Relaxed structures from a DFT study of the reaction OH* + H* → O* + H2(g) (elimination from an adsorbed fragment; the group's H leaves with the other site's H) at two bonded surface atoms (In-OH and N-H) on otherwise clean InN(10-10)

They can include metastable forms and reference structures, such as a clean host or a free molecule. Learned potentials proposed many of the starting structures, and made any amorphous part.

A slab (H16In48N48O, net moment 2 μB), relaxed in r2SCAN+rVV10 with the first 48 atoms held:
113
Lattice="14.1508 0 0 0 11.4112 0 0 0 25" pbc="T T F"
H 0 5.147 6
H 3.538 5.147 6
H 7.075 5.147 6
H 10.613 5.147 6
H 0 10.852 6
H 3.538 10.852 6
H 7.075 10.852 6
H 10.613 10.852 6
H 0 2.487 6.701
H 3.538 2.487 6.701
H 7.075 2.487 6.701
H 10.613 2.487 6.701
H 0 8.193 6.701
H 3.538 8.193 6.701
H 7.075 8.193 6.701
H 10.613 8.193 6.701
In 0 0 7.658
In 3.538 0 7.658
In 7.075 0 7.658
In 10.613 0 7.658
N 0 2.165 7.658
N 3.538 2.165 7.658
N 7.075 2.165 7.658
N 10.613 2.165 7.658
In 0 5.706 7.658
In 3.538 5.706 7.658
In 7.075 5.706 7.658
In 10.613 5.706 7.658
N 0 7.87 7.658
N 3.538 7.87 7.658
N 7.075 7.87 7.658
N 10.613 7.87 7.658
In 1.769 2.853 8.68
In 5.307 2.853 8.68
In 8.844 2.853 8.68
In 12.382 2.853 8.68
N 1.769 5.018 8.68
N 5.307 5.018 8.68
N 8.844 5.018 8.68
N 12.382 5.018 8.68
In 1.769 8.558 8.68
In 5.307 8.558 8.68
In 8.844 8.558 8.68
In 12.382 8.558 8.68
N 1.769 10.723 8.68
N 5.307 10.723 8.68
N 8.844 10.723 8.68
N 12.382 10.723 8.68
N 5.281 2.126 10.673
N 8.87 2.126 10.673
N 1.795 2.156 10.738
N 12.356 2.156 10.738
In 1.762 5.644 10.739
In 12.388 5.644 10.739
In 5.279 5.663 10.716
In 8.872 5.663 10.716
N 1.77 7.828 10.706
N 5.288 7.833 10.703
N 8.863 7.833 10.703
N 12.381 7.828 10.706
In 1.769 11.383 10.737
In 5.305 11.366 10.732
In 8.846 11.366 10.732
In 12.381 11.383 10.736
In 7.075 2.841 11.628
In 0 2.845 11.722
N 7.076 5.009 11.692
In 7.075 8.529 11.672
In 0 8.553 11.699
In 3.529 8.57 11.699
In 10.622 8.57 11.699
N 7.075 10.659 11.717
In 3.591 2.817 11.797
In 10.56 2.817 11.797
N 0 5.003 11.786
N 3.54 4.982 11.773
N 10.61 4.981 11.773
N 0 10.709 11.764
N 3.534 10.722 11.776
N 10.617 10.722 11.776
N 7.076 2.079 13.545
In 7.076 5.65 13.745
N 0 2.136 13.818
In 3.46 5.664 13.845
In 10.69 5.664 13.846
N 0 7.815 13.787
N 3.536 7.813 13.787
N 7.075 7.793 13.776
N 10.615 7.813 13.787
In 7.076 11.384 13.804
N 3.648 2.151 13.921
N 10.503 2.151 13.922
In 0 5.652 13.909
In 0 11.388 13.88
In 3.542 11.401 13.896
In 10.609 11.401 13.896
N 5.295 4.848 14.537
N 8.856 4.85 14.543
In 1.766 8.719 14.547
In 5.311 8.723 14.518
In 8.84 8.723 14.518
In 12.385 8.718 14.547
In 1.809 2.969 14.593
In 12.342 2.97 14.593
N 1.769 10.737 14.819
N 5.324 10.73 14.788
N 8.828 10.73 14.788
N 12.382 10.736 14.82
In 5.539 2.719 14.924
In 8.613 2.72 14.924
N 1.76 5.002 14.861
N 12.39 5.002 14.861
O 7.075 2.652 16.297

A slab (H16In48N48O), relaxed in r2SCAN+rVV10 with the first 48 atoms held:
113
Lattice="14.1508 0 0 0 11.4112 0 0 0 25" pbc="T T F"
H 0 5.147 6
H 3.538 5.147 6
H 7.075 5.147 6
H 10.613 5.147 6
H 0 10.852 6
H 3.538 10.852 6
H 7.075 10.852 6
H 10.613 10.852 6
H 0 2.487 6.701
H 3.538 2.487 6.701
H 7.075 2.487 6.701
H 10.613 2.487 6.701
H 0 8.193 6.701
H 3.538 8.193 6.701
H 7.075 8.193 6.701
H 10.613 8.193 6.701
In 0 0 7.658
In 3.538 0 7.658
In 7.075 0 7.658
In 10.613 0 7.658
N 0 2.165 7.658
N 3.538 2.165 7.658
N 7.075 2.165 7.658
N 10.613 2.165 7.658
In 0 5.706 7.658
In 3.538 5.706 7.658
In 7.075 5.706 7.658
In 10.613 5.706 7.658
N 0 7.87 7.658
N 3.538 7.87 7.658
N 7.075 7.87 7.658
N 10.613 7.87 7.658
In 1.769 2.853 8.68
In 5.307 2.853 8.68
In 8.844 2.853 8.68
In 12.382 2.853 8.68
N 1.769 5.018 8.68
N 5.307 5.018 8.68
N 8.844 5.018 8.68
N 12.382 5.018 8.68
In 1.769 8.558 8.68
In 5.307 8.558 8.68
In 8.844 8.558 8.68
In 12.382 8.558 8.68
N 1.769 10.723 8.68
N 5.307 10.723 8.68
N 8.844 10.723 8.68
N 12.382 10.723 8.68
N 1.776 2.137 10.706
N 5.307 2.134 10.708
N 8.838 2.137 10.706
N 12.382 2.132 10.707
In 1.763 5.655 10.733
In 5.306 5.657 10.735
In 8.85 5.655 10.733
In 12.382 5.654 10.736
N 1.765 7.833 10.702
N 5.307 7.834 10.702
N 8.848 7.833 10.702
N 12.382 7.835 10.703
In 1.765 11.369 10.732
In 5.307 11.364 10.735
In 8.848 11.369 10.732
In 12.382 11.363 10.737
In 0.004 2.842 11.703
In 10.609 2.841 11.702
In 3.547 2.853 11.716
In 7.066 2.853 11.716
In 3.535 8.545 11.693
In 7.079 8.545 11.693
In -0.001 8.553 11.697
In 10.614 8.553 11.697
N 3.533 10.696 11.749
N 7.08 10.696 11.749
N -0.001 4.996 11.767
N 3.535 5.007 11.766
N 7.078 5.007 11.765
N 10.614 4.995 11.767
N 0 10.706 11.768
N 10.613 10.707 11.768
N 0.003 2.115 13.789
N 3.503 2.095 13.774
N 7.11 2.095 13.774
N 10.61 2.115 13.789
N 3.536 7.822 13.784
N 7.077 7.822 13.784
N 10.618 7.815 13.778
N 14.145 7.815 13.778
In 3.48 5.663 13.867
In 7.133 5.663 13.867
In 10.625 5.661 13.88
In 14.138 5.661 13.881
In 3.506 11.349 13.856
In 7.108 11.349 13.856
In 10.615 11.371 13.885
In 14.148 11.371 13.885
In 5.307 8.72 14.538
In 1.767 2.997 14.578
In 8.846 2.998 14.578
In 12.382 2.991 14.554
N 5.307 4.902 14.58
In 1.76 8.695 14.554
In 8.853 8.694 14.554
In 12.382 8.705 14.55
In 5.306 2.701 14.685
N 1.746 5.02 14.845
N 8.867 5.021 14.845
N 12.382 5.011 14.834
N 1.758 10.713 14.834
N 8.855 10.713 14.834
N 12.382 10.724 14.827
N 5.307 10.752 14.78
O 5.307 4.306 15.96
